* C6 Cs2 K1 N6 Ru1 (space group Fm-3m, cubic): AM05 (remark: doubtful: it includes the strain energy of another functional's geometry) energy of formation -0.08 eV per atom
* Al4 Ba2 Cu1 Pt1 (space group Amm2, orthorhombic): HSE06 calculated band gap 0.00 eV
* Se6 Tl1 U2 (space group Immm, orthorhombic), +3.6% (001) biaxial strain, out-of-plane dimension fixed: HSE06 (remark: doubtful: the cells may be in different spin or electronic states, so their differences needn't come from the stated change) net moment 0.40 μB per atom
* Cr3 N4 Nb4 W1 (space group Amm2, orthorhombic), ε_[100] = +1%, uniaxial: HSE06 volume 11.3 Å³ per atom
* Ag3 Ni4 (space group I4/mmm, tetragonal): PET-OMat-S (machine-learned potential) lowest optical phonon at the zone centre (negative if imaginary) 62.78 cm⁻¹
* Hf3Fe2Ni (space group I4/mmm), I4/mmm order with 67% unlike pairs: LDA (remark: doubtful: it includes the strain energy of another functional's geometry) energy relative to the P4/mmm order 2.551 meV/atom
* C2H10N2OS3W (space group P21/c): MN12-SX calculated smallest direct gap 3.563 eV
* Pb4 Se1 Te4 Zn1 (space group I4/mmm, tetragonal): PBEsol (remark: doubtful: the gap is so narrow that the bands may be inverted) hole mass (harmonic mean over directions) 0.153 m_e